First-principles data

monoclinic Tl2BaGeBr6 (space group P21/c) by r2SCAN+rVV10 → thallium electric field gradient (V_zz) -5.60 ×10²¹ V/m², EFG asymmetry parameter η at the Tl site 0.69, barium electric field gradient (V_zz) 3.20 ×10²¹ V/m², EFG asymmetry parameter η at the Ba site 0.66, unsigned quadrupole coupling constant (QCC) of Ba 18.3 MHz, highest Ba NQR frequency 9.76 MHz
orthorhombic Ti3BiN (space group Cmcm) by DFT (r2SCAN) → bismuth electric field gradient (V_zz) 50.6 ×10²¹ V/m², EFG asymmetry parameter η at the Bi site 0.13, unsigned quadrupole coupling constant (QCC) of Bi 516 MHz, highest Bi NQR frequency 85.9 MHz, nitrogen electric field gradient (V_zz) -1.30 ×10²¹ V/m², EFG asymmetry parameter η at the N site 0.10